Calculated properties

According to ωB97X-D3(BJ), gaseous SiBr3I⁻ (doublet, anion of: tribromoiodosilane) has a widest Br–Si–I angle of 148 degrees.

At the ωB97X-D3(BJ) level, gaseous SiBr3I⁺ (doublet, cation of: tribromoiodosilane) shows a widest Br–Si–I angle of 112 degrees.